DFT results

Formula  Symmetry  System  Method  Remark  Result
Li3PrSb2  P-3m1  -  HSE06 hybrid DFT  -  undoped a-axis Seebeck coefficient at room temperature -217 μV K⁻¹; undoped a-axis Seebeck coefficient at 600 K -167 μV K⁻¹; undoped a-axis Seebeck coefficient at 900 K -126 μV K⁻¹; undoped c-axis Seebeck coefficient at room temperature 155 μV K⁻¹; undoped c-axis Seebeck coefficient at 600 K 126 μV K⁻¹; undoped c-axis Seebeck coefficient at 900 K 118 μV K⁻¹
Sr2YMn3O8  P4/mmm  at 300 K  r²SCAN+U  -  cubic anharmonic force as a percentage of the harmonic force at classical thermal displacements 17; 100 × τ_4ph⁻¹/τ_total⁻¹ for heat-carrying modes 7; 100 × κC/(κP + κC) 14
Cl₃In  C2/m  mobile electrons  HSE06 with spin–orbit coupling  -  maximum PF/τ at room temperature with a Seebeck coefficient of at least 100 μV/K in magnitude 2.8 ×10¹⁰ W/(m K² s); maximum PF/τ at 600 K with a Seebeck coefficient of at least 100 μV/K in magnitude 7.8 ×10¹⁰ W/(m K² s)
Na₂O₇TeU  Ama2  holes  HSE06 with spin–orbit coupling  The holes are so heavy that they may hop rather than move in bands, which the calculation assumes  peak relaxation-time-normalized power factor at room temperature 7.9 ×10¹⁰ W/(m K² s); peak relaxation-time-normalized power factor at 600 K 8.8 ×10¹⁰ W/(m K² s); peak relaxation-time-normalized power factor at 900 K 7.9 ×10¹⁰ W/(m K² s)